First-principles data

r2SCAN gives orthorhombic YMn₂GeN in Cmcm, #63 a germanium electric field gradient (Vzz) of -4.53 ×10²¹ V/m², a quadrupole asymmetry parameter for germanium of 0.35, a magnitude of CQ(Ge) of 21.5 MHz, a Ge NQR frequency ν_NQR (highest line) of 3.54 MHz, a nitrogen electric field gradient (Vzz) of -1.98 ×10²¹ V/m² and a quadrupole asymmetry parameter for nitrogen of 0.29.
r2SCAN predicts that orthorhombic Ti₅TaCo₆ in Cmmm, #65 has a tantalum electric field gradient (Vzz) of -1.23 ×10²¹ V/m², a quadrupole asymmetry parameter for tantalum of 0.50, a magnitude of CQ(Ta) of 94.6 MHz and a Ta NQR frequency ν_NQR (highest line) of 19.8 MHz.
r2SCAN+rVV10 gives K6H2Cl3F in C2/m a hydrogen electric field gradient (Vzz) of -0.026 ×10²¹ V/m², a quadrupole asymmetry parameter for hydrogen of 0.17, a magnitude of CQ(H) of 0.0018 MHz, a H NQR frequency ν_NQR (highest line) of 0.0014 MHz, a fluorine electric field gradient (Vzz) of -0.49 ×10²¹ V/m² and a quadrupole asymmetry parameter for fluorine of 0.90.
r2SCAN gives Sr2InRhO6 in Fm-3m a strontium electric field gradient (Vzz) of 0.00 ×10²¹ V/m², an indium electric field gradient (Vzz) of 0.00 ×10²¹ V/m², a rhodium electric field gradient (Vzz) of 0.00 ×10²¹ V/m², an oxygen electric field gradient (Vzz) of 10.2 ×10²¹ V/m², a quadrupole asymmetry parameter for oxygen of 0.00 and a magnitude of CQ(O) of 6.33 MHz.